Simulation summary

According to PBE, ordered Sr0.5Ca0.5F2 (space group P4/mmm) has an energy of formation of -3.92 eV/atom. At the PBEsol level, InGaAl2Sb4 (space group P1) (P1 order with 54% unlike pairs) shows an energy of formation of -0.09 eV/atom. According to PET-MAD-S 1.6 (machine-learned potential), In6GaTe6Se (space group R3m) has an energy of formation of -0.39 eV/atom. According to PET-OMAD-S (machine-learned potential), LiPt2S3 (space group R-3m) has an energy of formation of -0.63 eV/atom. According to MACE-MPA-0 (machine-learned potential), Fe2PtNi (space group C2/m) has an energy of formation of -0.07 eV/atom. According to PET-MAD-S 1.6 (machine-learned potential), HfTa2Nb2C5 (space group R-3m) has an energy of formation of -0.81 eV/atom. According to PBE+D3(BJ), Li2Be2CS (space group P4mm) has an energy of formation of -0.50 eV/atom. According to PBE+D3, ordered GaAs0.75Sb0.25 (space group Amm2) has an energy of formation of -0.29 eV/atom. At the PET-OMAD-S (machine-learned potential) level, ordered Sc0.5Ga0.5N (space group P3m1) shows an energy of formation of -1.14 eV/atom. According to PBEsol, ordered HgS0.5Se0.5 (space group Cm) has an energy of formation of -0.22 eV/atom. According to SevenNet-l3i5 (machine-learned potential), Mg2TiGeO6 (space group R3) has an energy of formation of -2.52 eV/atom. According to PBE, Mn6Co16Ge7 (space group Fm-3m) has an energy of formation of -0.06 eV/atom. According to r2SCAN, HfNbN2 (space group P4/mmm) (remark: doubtful: it includes the strain energy of another functional's geometry) has an energy of formation of -1.50 eV/atom. According to PBE+U, V4Co3AgO12 (space group C2/m) has an energy of formation of -1.87 eV/atom. According to MACE-MPA-0 (machine-learned potential), Pb6MgZnSe8 (space group P2/m) has an energy of formation of -0.60 eV/atom. According to LDA, In3P2As (space group C2221) (remark: doubtful: it includes the strain energy of another functional's geometry) has an energy of formation of -0.19 eV/atom.